1. a free-standing (101) film of 12 cation layers cut from polar orthorhombic (Pca21) HfO2, polar axis c, bare: r²SCAN+rVV10 (remark: not checked against measurements; it may have no barrier to the lower form; only metastable) eff. coordination no., cation layer 7 from the positive-polarization side 6.5, eff. coordination no., cation layer 8 from the positive-polarization side 6.5, eff. coordination no., cation layer 9 from the positive-polarization side 6.4, eff. coordination no., cation layer 10 from the positive-polarization side 6.4, eff. coordination no., cation layer 11 from the positive-polarization side 6.1, eff. coordination no., cation layer 12 from the positive-polarization side 4.9
2. freestanding ZrO₂ membrane with (101) faces and 8 cation layers, derived from the polar oIII polymorph (Pca2_1), polar axis c, each side gains 1 HCl for every 37 Å² cell, face names follow the film's polarization when cut: r²SCAN+rVV10 (remark: not checked against measurements; the film left that phase as it relaxed, and what it became depends on the search) eff. coordination no., cation layer 7 from the positive-polarization side 6.0, eff. coordination no., cation layer 8 from the positive-polarization side 5.8
3. a free-standing (-101) film of 8 cation layers cut from monoclinic (P21/c) Hf0.5Zr0.5O2, Hf and Zr in alternate planes, with 1 × (O added as a peroxide) on each face per 35 Å² cell: r²SCAN+rVV10 (remark: not checked against measurements) effective coordination number in cation layer 7, counted from the surface with the higher vacuum level 7.2, effective coordination number in cation layer 8, counted from the surface with the higher vacuum level 5.2